Simulation summary

[r2SCAN] Ta5Au7 (space group C2/m): mean distance from the Ta site to its 12 nearest neighbours = 2.901 Å
[PBEsol] TaWAl6 (space group C2/m): mean distance from the Ta site to its 12 nearest neighbours = 2.803 Å